Computed values

| crystal | space group | case | functional | remark | tensile σ_ideal (first true-stress peak) [GPa] | ideal strength normalized by Young's modulus |
|---|---|---|---|---|---|---|
| ruthenium | Fm-3m | in tension along [221], other stresses relaxed | DFT-r2SCAN | this method missed its lab check; in r2SCAN an instability sets in before the peak | 43.4 | 0.077 |